With HSE06, we obtain for Pd₃NiS₄ (P4₂/m, tetragonal) a theoretical band gap E_g of 1.05 eV.